First-principles data

* Cu1 Ir1 Sc2 (space group Fm3̄m, cubic): LAK formation energy -0.8 eV per atom